r2SCAN run on TaRhNiZn (I-4m2) finished: density = 12.34 g/cm³, mean distance to the nearest neighbour = 2.659 Å, lattice constant a = 3.890 Å, lattice constant c = 7.253 Å, mean distance from the Ni site to its 12 nearest neighbours = 2.690 Å
r2SCAN run on Ni₄Re (No. 87) finished: density = 12.51 g/cm³, mean distance to the nearest neighbour = 2.492 Å, lattice constant a = 5.621 Å, lattice constant c = 3.536 Å, mean distance from the Ni site to its 14 nearest neighbours = 2.657 Å